O vacancy plus N close to the interface between orthorhombic-phase HfO₂(100) and amorphous SiO₂, 0.3 Å into the orthorhombic HfO2 from interface 1; TASK (remark: one site in one model; a metastable level in HSE06; the same calculation in HSE06 missed its lab check); ε(0/-1) above the valence band of orthorhombic-phase HfO₂ 1.43 eV